* CaCoSb2 (P4/nmm, No. 129), (100) facet, 8.5 Å film: PET-OMat-S (machine-learned potential) surface energy γ 0.55 J/m²
* MgZr2Sn (I4/mmm, No. 139), (100) facet, 8.6 Å film: DFT (PBEsol) surface energy γ 1.42 J/m²
* TiPt7 (I4/mmm, No. 139), (100) facet, 3.9 Å film: r2SCAN meta-GGA surface energy γ 2.23 J/m²
* Ti3Ga (Pm-3m), (111) surface, 11.5 Å film: r²SCAN+SOC surface energy γ 2.02 J/m²
* Hf4C3 (R-3m, No. 166), (11-20) facet, 8.2 Å film: HSE06 hybrid DFT (remark: doubtful: it includes the strain energy of another functional's geometry) surface energy γ 3.17 J/m²
* B4PAsSb2 (R3m, No. 160), (11-20) facet, 3.5 Å film: HISS (remark: doubtful: it includes the strain energy of another functional's geometry) surface energy γ 0.99 J/m²
* alpha-Mg2C3, (001) facet, 9.3 Å film: r2SCAN meta-GGA surface energy γ 1.15 J/m²
* Pd2Ni2Zn3 (R-3m, No. 166), (100) facet, 10.0 Å film: MACE-MPA-0 (machine-learned potential) surface energy γ 1.65 J/m²
* GdHg (Pm-3m, No. 221), (110) facet, 15.7 Å film: DFT (PBEsol) surface energy γ 0.95 J/m²
* AgBO2 (I-42d, No. 122), (110) facet, 14.8 Å film: revTPSS (remark: doubtful: it includes the strain energy of another functional's geometry) surface energy γ 0.39 J/m²
* BeZn3SeTe3 (Cm, No. 8), (010) facet, 8.3 Å film: vdW-DF3-opt1 (remark: doubtful: it includes the strain energy of another functional's geometry) surface energy γ 0.38 J/m²
* Sc2Ta3C4 (C2/m, No. 12), (001) facet, 13.7 Å film: DFT (PBEsol) surface energy γ 1.78 J/m²
* BaSrCrO4 (P21/m), (010) surface, 8.7 Å film: r2SCAN meta-GGA surface energy γ 0.60 J/m²
* BaZnP (C2/m, No. 12), (010) facet, 12.5 Å film: r2SCAN meta-GGA surface energy γ 0.72 J/m²
* KMnSb (P4/nmm), (100) surface, 9.1 Å film: MACE-MPA-0 (machine-learned potential) (remark: not the ground state) surface energy γ 0.41 J/m²
* AgAs2 (P2_1/c, No. 14), (110) facet, 11.9 Å film: DFT-LDA (remark: doubtful: it includes the strain energy of another functional's geometry) surface energy γ 0.80 J/m²
* BaSr2Au6 (P6/mmm, No. 191), (10-10) facet, 21.4 Å film: r2SCAN meta-GGA surface energy γ 0.79 J/m²
* TiIn2 (Cmmm), (100) surface, 8.5 Å film: r²SCAN+SOC (remark: doubtful: it includes the strain energy of another functional's geometry) surface energy γ 1.01 J/m²
* Cd2Hg2ZnS5 (I-4m2, No. 119), (100) facet, 4.0 Å film: r²SCAN+SOC (remark: doubtful: it includes the strain energy of another functional's geometry) surface energy γ 0.31 J/m²
* MgCuP (P6_3mc, No. 186), (10-10) facet, 10.2 Å film: DFT-LDA (remark: doubtful: it includes the strain energy of another functional's geometry) surface energy γ 1.14 J/m²
* Ba2RhNi2 (R-3m, No. 166), (10-10) facet, 3.7 Å film: HSE06 hybrid DFT (remark: doubtful: it includes the strain energy of another functional's geometry) surface energy γ 0.54 J/m²
* MoCr4 (I4/m), (100) surface, 9.7 Å film: DFT-LDA surface energy γ 3.69 J/m²
* PtPd (P-6m2), (11-20) surface, 9.5 Å film: HSE12 (remark: doubtful: it includes the strain energy of another functional's geometry) surface energy γ 1.72 J/m²
* Ag2Zn3Ga2 (C2/m, No. 12), (100) facet, 8.6 Å film: DFT (PBEsol) surface energy γ 0.99 J/m²